Simulation summary

Compound & Symmetry & System & Functional & Remark & Result \\
\hline
gas-phase reaction RuBr3 → RuBr2 + Br & - & - & CCSD(T)//PBE0-D3(BJ) & not checked against measurements; spin-orbit coupling is treated only roughly; the program warned about an electronic state & bond dissociation enthalpy, ΔH_298 175.9 kJ mol⁻¹ \\
AlClI* → AlI* + Cl* on Al/Rh-terminated RhAl(110) & - & - & r2SCAN+rVV10//rev-vdW-DF2 & this method puts whole depositions too far uphill; a pose with a barely broken bond is lower & ΔE of reaction with adsorbates at infinite separation 0.08 eV \\
diamond cubic Si & Fd-3m & interstitial Fe, charge 0, spin 1, about Td symmetry, nucleus: Si with 4 Si at 2.34 to 2.38 Å and 1 Fe at 2.40 Å, 2.4 Å from the atom with the most spin, mean of 4 alike & PBEsol on HSE06 geometries & - & spin-up minus spin-down electron count in the atom's Voronoi cell 0.046 electrons \\
beta-Si₃N₄ & P6₃/m, hexagonal & C(N)–C(Si) complex, charge 0, Cs symmetry, local vibrational mode: the highest of 3, in a phonon gap & r2SCAN & its lab check passed, but had no case like this; may lie within the host's longitudinal optical band & ¹²C→¹³C isotope shift of the harmonic frequency with both defect C atoms substituted -3.1 1/cm; ν_harm(¹⁵N) − ν_harm(¹⁴N) for substitution of one N at a distance of 1.55 Å from the defect C -3.2 1/cm \\
gas-phase reaction HfI4 + Si(OSiH3)3 → HfI3 + SiI(OSiH3)3 & - & second reactant: a molecular model of an E′ centre, which is a threefold Si with an unpaired electron; surface modeled: silica & PBE0-D3(BJ)//ωB97X-D3(BJ) & not checked against measurements; strong spin-orbit coupling is left out & enthalpy change of the reaction at 298 K 9.9 kJ mol⁻¹ \\
the Σ3 (111)[1-10] symmetric tilt grain boundary in bcc W & - & pulled along its normal at 0 K with the lateral lattice held, 30-site bicrystal 4.5 Å across at its narrowest with boundaries 14 Å apart, 520 eV cutoff, strain counted from the clean bicrystal's length, tension positive & PBEsol & - & σn at ε = 18% 43.3 GPa; σn at ε = 21% 45.9 GPa; σn at ε = 22.5% 46.8 GPa; σn at ε = 23.25% 47.1 GPa \\
the reaction SiHF3* → SiF3* + H* on Si-terminated TaSi2(10-12) & - & - & optB88-vdW//rev-vdW-DF2 & not checked against measurements & ΔE of reaction with adsorbates at infinite separation -0.57 eV \\
cubic BAs & - & point defect H(As), charge q = 0, with off-site relaxation of H, n_def = 1×10²⁰ cm⁻³ & HSE06 (partly with r2SCAN force constants) + T-matrix and Boltzmann transport & the same calculation in r2SCAN missed its lab check; from a small supercell, whose images affect the defect strongly & relative lowering of the 300 K lattice thermal conductivity 94 %; 300 K thermal resistivity rise due to defects 9.0 m K/kW \\
amorphous SiO₂ network & - & reaction Si-O + H2 → Si-H + H-O of one molecule with one Si-O bond, scissile bond of 1.64 Å chosen to give a low-energy product, attacked Si center 4-fold coordinated by O, departing O 2-fold by Si with a bond angle of 157° & transition-state theory on r2SCAN+rVV10 & not checked against measurements; a learned potential made the glass; no tunnelling or back reaction & decadic logarithm of the kinetic prefactor in s⁻¹ with the zero-point vibrational term at 25 °C 11.9; log10 of the first-order rate constant in s⁻¹ at 400 °C for a molecule adjacent to the bond -4.7; lg r at 400 °C (reaction frequency r per bond in s⁻¹, gas uptake equilibrated at 1 bar) -11.5; decadic logarithm of the kinetic prefactor in s⁻¹ with the zero-point vibrational term at 400 °C 11.9; log10 of the first-order rate constant in s⁻¹ at 900 °C for a molecule adjacent to the bond 2.2; lg r at 900 °C (reaction frequency r per bond in s⁻¹, gas uptake equilibrated at 1 bar) -3.9 \\
GaF₃(01-12) surface with one added formula unit of GaF₃ & - & reaction Ga* + 3 F* → GaF3(g) at the added Ga atom (originally bonded to 6 F), lateral cell area of 2.01 nm² & r2SCAN+rVV10 & not checked against measurements & desorption energy (E_des) of the etch product 3.00 eV \\
polar orthorhombic (Pca21) HfO2 with Si on 3.12% of the cation sites and Ti on 3.12% of the cation sites & - & stress-free, one quasi-random Hf30SiTiO64 cell & r2SCAN+rVV10 & - & ρ 10.170 g cm⁻³; effective polar optical phonon frequency 293 1/cm \\
zirconium atom replacing molybdenum in a free-standing 2H-MoSe₂ monolayer & - & - & rev-vdW-DF2 & - & preferred charge state when the Fermi level lies at the middle of the band gap -1 e \\
wurtzite ZnO & - & point defect Clᵢ & DD-RSH-CAM & - & shortest Cl–O bond length, q = +1 1.62 Å; shortest Cl–Zn bond length, q = -1 2.18 Å \\
beta-SiC & - & point defect Se(C), defect charge +1, spin moment 1 μB, 1×10²⁰ defects per cm³, phonon-electron scattering not included & PBEsol (partly with r2SCAN force constants) + T-matrix and Boltzmann transport & the same calculation in r2SCAN missed its lab check on dopants that give free carriers; the defect's scattering is probably a little low; leaves out scattering by the defect's spin or reorientation; may not be converged in the phonon mesh & lattice thermal conductivity at room temperature with a boundary scattering length of 20 nm 28.8 W/m-K; lattice thermal conductivity at room temperature with a boundary scattering length of 100 nm 60.9 W/m-K; lattice thermal conductivity at room temperature with a boundary scattering length of 1000 nm 98.2 W/m-K \\
amorphous oxide with a metal composition of In:Ga:Zn = 1:2:1 & - & In atom (neighbours O at 2.09, 2.14, 2.14 and 2.14 Å; nearest metal Ga at 3.13 Å; 1.73 Å from the defect) with the most spin in its sphere at an O vacancy holding one H (charge 0; as H on metal; the missing O was bonded to 1 In and 2 Ga; nearest metals In at 1.7 Å, Ga at 1.8 Å, In at 2.7 Å, Ga at 2.8 Å and Ga at 3.3 Å) & r2SCAN & a learned potential made the glass; it may ionize in a larger cell; this form is never the stable one in HSE06 & integrated s spin density within the atom's PAW sphere 0.071 electrons; np↑ − np↓ within the atomic PAW sphere 0.051 electrons; spin-up minus spin-down d occupation in the atom's PAW sphere 0.008 electrons \\
low-density a-InGaZnO₄ (ρ = 5.24 g/cm³) & - & O atom (bonded to 2 In and 1 Ga; 2.99 Å from the defect) at an O vacancy (charge 0; the missing O was bonded to 2 In and 2 Zn; nearest metals In at 1.5 Å, Zn at 2.3 Å, In at 2.3 Å, Zn at 3.3 Å and Ga at 3.4 Å) & LAK on r2SCAN geometries & such values missed their lab check; a learned potential made the glass & ¹⁷O quadrupolar coupling constant C_Q 4.95 MHz \\
a single Ru adatom at a B step (with a triangular microfacet), with Co in every third site of its edge, of Ru(0001) & - & - & transition-state theory on r2SCAN+rVV10 with PBEsol's prefactor & this method missed its lab check on barriers; the program warned about an electronic state; functionals disagree on its spin; the added element's arrangement is assumed & rate constant k(25 °C) per path for descent of the step by hopping 0.66 s⁻¹; rate constant k(100 °C) per path for descent of the step by hopping 220 s⁻¹; rate constant k(250 °C) per path for descent of the step by hopping 170000 s⁻¹; rate constant k(400 °C) per path for descent of the step by hopping 6.7e+06 s⁻¹ \\
interstitial O in amorphous In-Ga-Zn oxide (In:Ga:Zn = 2:1:3) & - & charge -2, as an oxide ion, with O bonded to Ga at 1.86 Å, Zn at 1.91 Å, Zn at 2.01 Å & r2SCAN & a learned potential made the glass & highest harmonic frequency from a partial Hessian of the defect atoms only 568 1/cm; QTAIM charge of that O atom -1.32 e \\
amorphous oxide with a metal composition of In:Ga:Zn = 2:1:2 & - & Ga atom (bonded to 4 O; 3.94 Å from the defect) at an O vacancy holding one H (charge +1; as H on metal; the missing O was bonded to 2 In and 2 Zn; nearest metals Zn at 1.8 Å, Zn at 1.9 Å, In at 2.2 Å, In at 2.6 Å and Ga at 3.4 Å) & r2SCAN & not checked against measurements; a learned potential made the glass; without the cell's charged background, about 0.2 eV higher per unit of positive charge; with the core hole its sign may differ & initial-state ΔBE(Ga 1s) vs. the Ga mean in the defect-free film -0.11 eV; initial-state ΔBE(Ga 1s) vs. the same atom without the defect -0.03 eV \\
Ta substituting for Ni at the Σ5 (310)[001] symmetric tilt grain boundary in CsCl-type NiAl & - & one solute atom per 0.78 nm² & PBEsol & not checked against measurements & lowest segregation energy, referenced to a substitutional site in bulk NiAl (negative values favour segregation) -2.02 eV \\
clean Si-Co-Si trilayer-terminated CoSi₂(111) & - & surface Si atom (bonded to 3 Co and 2 Si, and to Al of the adsorbate; level with the adsorbate-free surface's top heavy atom; one of 3 alike) beside reacted AlMe3 (split into CH3Al (on Co and Si) and 2 × CH3 (on Si)), adsorbed at a surface density of 0.91 × 10¹⁴ per cm² & PBEsol ΔSCF on r2SCAN+rVV10 geometries & its lab check passed, but had no case like this; other products may be lower & Si 2p3/2 BE (vs. EF, one-point calibration to experiment) 98.96 eV; Si 2p3/2 relative binding energy (substrate line set to zero) -0.62 eV \\
amorphous oxide of In and Ga in the atomic ratio 3:1 & - & Ga atom (bonded to 4 O; 3.42 Å from the defect) at interstitial H (charge -1; as H on metal; nearest metals In at 1.8 Å, In at 1.9 Å, Ga at 3.1 Å, In at 3.2 Å and In at 3.4 Å) & HSE06 on r2SCAN geometries & such values missed their lab check; a learned potential made the glass; usually not the lowest form at this charge; includes a lasting rearrangement of the glass & C_Q (e²qQ/h) of ⁷¹Ga 14.9 MHz \\
the gas-phase dissociative ionization e⁻ + NbO(OMe)2 → NbO(OMe)⁺ + OCH3 + 2 e⁻ & - & - & ωB97M-V//ωB97X-D3(BJ) & not checked against measurements & thermochemical reaction threshold ΔE(0 K) 11.82 eV \\
bare titanium (0001) facet & - & etch step HBr(g) → Br (on 3 Ti) + H (on 3 Ti) (HBr breaking its H-Br bond), lateral cell area of 1.19 nm² & RPBE//r2SCAN+rVV10 & not checked against measurements; its electronic state is in doubt; r2SCAN+rVV10's magnetism here may be an artefact & reaction energy referenced to the separated reactants -3.00 eV \\
layered hexagonal (held flat) AlN with Lu on 8.33% of the cation sites & - & clamped to the wurtzite phase's (0001) plane at +2% biaxial strain, one quasi-random Al44Lu4N48 cell & r2SCAN+rVV10 & - & Q_Bader(Al), mean 2.52 e; Q_Bader(Lu), mean 1.90 e; Q_Bader(N), mean -2.47 e \\
TiPdGe & Pnma & r2SCAN structure, axes b < a < c & r2SCAN & its Fermi surface is small, so slight doping could change this greatly & ballistic conductance per unit area across the (001) plane 0.0457 ×10¹⁵ S/m²; ballistic conductance per unit area across the (100) plane 0.0412 ×10¹⁵ S/m²; ballistic conductance per unit area across the (010) plane 0.0534 ×10¹⁵ S/m²; ballistic conductance per unit area across the (110) plane 0.0517 ×10¹⁵ S/m²; ballistic conductance per unit area across the (101) plane 0.0428 ×10¹⁵ S/m²; ballistic conductance per unit area across the (011) plane 0.0519 ×10¹⁵ S/m² \\
Si2ON2 & Cmc21 & Ni on Si's site & DD-RSH-CAM & less sure for a partly filled d or f shell; the host's gap may be too wide; this method missed its lab check & (+1/0) charge transition level above the VBM 1.40 eV; donor ionization energy (+1/0) 6.71 eV; acceptor ionization energy (0/-1) 2.00 eV; (0/-1) charge transition level below the CBM 6.11 eV; (-1/-2) charge transition level above the VBM 4.10 eV; (-1/-2) charge transition level below the CBM 4.00 eV \\
rutile (TiO₂) & - & point defect Ir(Ti) & r2SCAN & this charge state isn't settled & Bader charge on Ir for defect charge state q = +3 2.46 e \\
BN & F-43m, cubic & point defect Zr(B), charge state +1, free-carrier scattering neglected & PBEsol (partly with r2SCAN force constants) + T-matrix and Boltzmann transport & the same calculation in r2SCAN missed its lab check on dopants that give free carriers; the defect's scattering is probably a little low; from a small supercell, whose images affect the defect strongly & defect concentration nd that lowers κL by 10% at room temperature 2.4e+18 cm^-3; defect concentration nd that lowers κL by 50% at room temperature 4e+19 cm^-3 \\
HCl-mediated Ge–O bond scission in the GeO₂ model cluster GeCl₂(OH)-OGeH₃ in water & - & with 3 extra water molecules treated explicitly, 1 mol L⁻¹ preassembled etchant, via an associative pathway & ωB97M-V/C-PCM//B3LYP-D4 & this method missed its lab check; the change with temperature is unreliable & log10 of the pseudo-first-order Eyring rate constant per bond in s⁻¹ at 80 °C and 1 mol/L preassociated etchant 6.3 \\
AlN(10-10), with one NH2 on each top Al and one H on each top N & - & band of the scissor of NH2 bonded to Al (one mode per cell) at the reacting site after the step N-H* + SiMe3(NMe2) → N-SiMe3* + HNMe2, 0.9 nm² cell & rev-vdW-DF2 & the product may have lower forms & ω_harm 1533 1/cm \\
reaction of adsorbed MoO(OH)Br₂ with adsorbed H to produce adsorbed MoOBr₂ and H₂O on the Mo/N-terminated (001) surface of β-Mo₂N & - & - & RPBE//rev-vdW-DF2 & this method puts whole depositions too far uphill & ΔE of reaction with adsorbates at infinite separation 1.29 eV \\